{"formula": "TiCo2NiSi4", "sg": "Pm", "xc": "WC", "calculated energy band gap [eV]": 0.00}
{"formula": "Nb7Mo", "sg": "P4/mmm", "xc": "HSE06", "calculated energy band gap [eV]": 0.00}